Crystal; Case; Functional; Density of states within about 0.4 eV of the Fermi level [states/eV per atom]
CsCl-type MgTl; neutral missing magnesium atom, 32 atoms/cell; r2SCAN; 0.362